DFT results

Calculations on a (112̄0) slab of HgAsP (space group R3m) (t_film = 5.2 Å) with HISS+SOC yield a calculated E_gap of 1.13 eV.